Calculated properties

- clean Ag(100) surface after uptake of 9.0 Cl atoms/nm², lateral cell area of 1.33 nm²: r²SCAN+rVV10 (remark: a rebuilt layer, which a real surface needn't reach; from a provisional projection) initial mean ICOHP of intact Ag–Ag backbonds, surface Ag later bonded to 2 added Cl -0.65 eV, mean ICOHP per intact Ag–Ag back bond in the modified surface, surface Ag carrying 2 added Cl -0.59 eV